H interstitial near the amorphous HfO2/amorphous Al2O3 interface, 1.9 Å inside a-Al2O3 from interface 2, coordinated by 1 O (q = +1) or 2 Hf (q = -1) | DFT-HSE06 (remark: one site in one model; the H stays a proton, with its electrons on the stack's own atoms; its depth differs with its charge; this method missed its lab check) | effective correlation energy U (charge 0): -2.00 eV
oxygen vacancy (V_O) in the vicinity of the HfSiO4/Si(001) interface, bottom Si(001)/a-HfSiO4 interface #2, 5.7 Å into the a-HfSiO4, site bonded to 2 Si | HISS (remark: one site in one model; not converged with the cell's size; a lower structure may be missing; the same calculation in HSE06 missed its lab check) | effective correlation energy U (charge +1): -1.49 eV
nitrogen substituting for oxygen in amorphous InGaZnO4 with a low density of 5.53 g/cm³, site-averaged | DD-PBE0 (remark: a learned potential made the glass; not checked against measurements, and a related check on crystals missed; a single hole may be bound too weakly) | effective correlation energy U: 0.02 eV
oxygen vacancy near the a-Al2O3/a-InGaZn4O7 interface, site with 2 Al and 1 In neighbors in amorphous Al2O3, 0.4 Å away from interface 2 | HISS (remark: one site in one model; a nearby site is lower; a lower state of another sort isn't counted; includes a wider rearrangement of the stack; not converged with the cell's size; an unsure charge correction; a lower structure may be missing; the same calculation in HSE06 missed its lab check) | effective correlation energy U (charge +1): -1.94 eV
Si-for-C substitution in the near-interface region of the SiO2/4H-SiC(1-100) stack, site with 1 O and 3 Si neighbors in amorphous SiO2, 0.2 Å away from interface 1 | DFT-HSE06 (remark: one site in one model; includes a wider rearrangement of the stack; this method missed its lab check) | effective correlation energy U (charge +1): 0.72 eV
hydrogen interstitial near the interface between monoclinic HfO2(001) and amorphous SiO2, 0.5 Å inside a-SiO2 from interface 2, coordinated by 1 O (q = +1) or 2 Hf (q = -1) | DFT-HSE06 (remark: one site in one model; the H stays a proton, with its electrons on the stack's own atoms; this method missed its lab check) | effective correlation energy U (charge 0): -1.67 eV
interstitial H near the interface of SiO2 on Si(001) under 1.5% biaxial tension, 8.2 Å on the Si side of interface 1, coordinated by 2 Si at charge +1 and by 1 Si at charge -1 | TASK (remark: one site in one model; the same calculation in HSE06 missed its lab check) | effective correlation energy U (charge 0): 0.06 eV
amorphous indium zinc oxide (In:Zn = 5:1 in atomic ratio) with interstitial oxygen, where, in charge state 0, a peroxide bond joins an O with 2.13 and 2.21 Å bonds to In and an O with 2.14, 2.33 and 2.63 Å bonds to In | HISS (remark: a learned potential made the glass; not checked against measurements, and a related check on crystals missed; a single hole may be bound too weakly; one site in one model) | effective correlation energy U: -1.08 eV